Simulation summary

## AuSnBi2 in P4/nmm, no. 129
HSE06 results
D(E) averaged from about 0.4 eV below to about 0.4 eV above E_F: 0.479 states/eV per atom

## TiSn4S10 in P-3m1, In substituting for Sn (site 2 of 2), 1 in 16
rVV10 results
remark: doubtful
net spin magnetic moment per cell: 0.953 μ_B

## Co5RhNi5 in P1, no. 1
MACE-MPA-0 (machine-learned potential) results
formation energy: 0.01 eV/atom

## Ga2TeS, 2D form
LDA results
computed widest DOS gap near the Fermi level E_F: 1.173 eV
computed energy gap between occupied and unoccupied states: 1.173 eV